Computed values

Q: What does r²SCAN+D3(BJ) give for Li10P2Se12Si [P42mc]?
A: The CBM effective mass is 0.45 m_e.

Q: What does HSEsol give for MnSnF6 [P-1]?
A: The CBM effective mass is 0.59 m_e.

Q: What does HSE12s give for MnNiSe2O8 [P-3m1] (remark: not the ground state)?
A: The CBM effective mass is 0.41 m_e.

Task: estimate the mBEEF result for HfVO4 [C2/m] (remark: doubtful).
Answer: CBM effective mass 4.38 m_e